DFT results

Formula, Space group, Method, Result
trigonal Bi2Mg2Sr, #164, HSE, volume 32 Å³ per atom
orthorhombic As2Si2Zr5, #64, r²SCAN, formation energy -1.1 eV per atom
Hf2Cu2Ga3, I4/mmm, r²SCAN, shear modulus 59 GPa; Young's modulus 154 GPa
monoclinic H2Na3O6Os, #11, r²SCAN, shear modulus 19 GPa; Young's modulus 50 GPa